Simulation summary

Calculations on Ca1 O7 Si2 Zr1 [C2] with PBE yield a ρ_calc of 3.55 g/cc, an E_compound − E_competing phases of 0 meV/atom and a cohesive energy of 6.62 eV atom⁻¹. As measured, it has a density of 3.62 g/cm³ (gittinsite, calculated from X-ray cell).